Within PBEsol, N3TaWZr (P3m1, No. 156) is found to have a volume of 10.7 Å³/atom.